With r2SCAN+rVV10, we obtain for a vacuum-separated Hf0.5Zr0.5O2 (-111) slab containing 5 cation layers and constructed from the monoclinic structure (space group P21/c) (alternating planes of hafnium and zirconium, subjected to a biaxial strain of -3%, pristine surfaces) (remark: the same calculation in HSE06 missed its lab check; the k-mesh can miss a band edge) an ionisation energy from the bulk band edge (face with the higher vacuum level) of 7.58 eV and an ionisation energy from the bulk band edge (face with the lower vacuum level) of 7.50 eV.
With HSE06 on r2SCAN+rVV10 geometries, we obtain for a free-standing (001) film of 6 cation layers cut from tetragonal (P42/nmc) ZrO2 (indexed on a 3.6 × 3.6 × 5.2 Å cell, with 2 NH3 taken up on each face per 26 Å² cell) (remark: not checked against measurements; it may have no barrier to the lower form; sensitive to the arrangement of H; only metastable; the k-mesh can miss a band edge) an ionisation potential averaged over the two faces of 5.13 eV.
With HSE06 on r2SCAN+rVV10 geometries, we obtain for a free-standing (010) slab of polar orthorhombic (Pca21) HfO2 with 4 cation layers (polar c direction, relaxed lateral lattice parameters, as-cut area basis, both faces bare) (remark: this method missed its lab check; the k-mesh can miss a band edge) an ionization energy (IE) from the bulk VBM to the mean vacuum level of the two faces of 8.75 eV.